Crystal  Symmetry  Case  Functional  Remark  Surface energy [J/m2]
trigonal C2PbSi (11-21) surface  #156  -  r²SCAN  may be polar  0.35
orthorhombic Cu3MnRb6S8Se4Ta2 (013) surface  #70  -  r²SCAN  -  0.21
monoclinic BNTi3 (100) surface  #12  -  r²SCAN  -  2.19
tetragonal LaRh2B2 (lanthanum rhodium boride)  #139  (105) surface  GGA-PBEsol  -  1.81
rhombohedral BBe2F2O3Rb (0001) surface  #155  -  r²SCAN  -  0.40
orthorhombic PbIn2S4 (lead indium sulfide)  #62  (100) surface  r²SCAN+rVV10  -  0.57
chalcopyrite AgGaTe2 (110) surface  -  -  r²SCAN+rVV10  -  0.40
hexagonal La3Th2Ge3 (lanthanum thorium germanide)  #193  (10-11) surface  r²SCAN  -  1.03
NaBa3CaB3N6  R-3m  (10-10) surface  r²SCAN  -  1.94
orthorhombic InMgPTe (120) surface  #31  -  r²SCAN+rVV10  -  0.56
rhombohedral CuN2S2Zr2 (0001) surface  #160  -  r²SCAN  -  0.74
tetragonal Sr2IrVO6 (strontium iridium vanadium oxide)  #87  (110) surface  r²SCAN+U  may be polar  1.31
hexagonal BaAuGe (barium gold germanide)  #194  (10-13) surface  r²SCAN  -  0.69
trigonal AlGeTeY (0001) surface  #164  -  r²SCAN  -  0.04
tetragonal AgAl7BiCu15Ga8Te32 (111) surface  #81  -  r²SCAN  may be polar  0.48
CaMgGe3  Pm-3n  (310) surface  r²SCAN  perhaps lowered by a distortion  0.42
triclinic ClLa4PS10Sc4 (100) surface  #1  -  r²SCAN  -  0.76
trigonal MoSSe (0001) surface  #164  -  r²SCAN+rVV10  -  0.19
hexagonal In2S (indium sulfide)  #194  (11-26) surface  r²SCAN  perhaps lowered by a distortion  0.14
cubic HfMo2O8 (hafnium molybdenum oxide)  #198  (110) surface  r²SCAN  -  0.65
MgSnO2(OH)2  Pm  (101) surface  r²SCAN+rVV10  -  1.16
orthorhombic ordered NiGe0.5Si0.5 (101) surface  #31  NM calculation  r²SCAN  -  1.51
monoclinic ZnTiO3 (zinc titanium oxide)  #12  (101) surface  r²SCAN  may be polar  0.93
tetragonal CuGa4NbTiZn (100) surface  #123  -  r²SCAN  -  1.62